Computed values

We ran Tersoff (force field) on ordered Ge0.25Si0.75 [P2_1/m] and found that its lowest q = 0 optical phonon frequency ν_opt (minus sign if imaginary) is 127.8 cm^-1.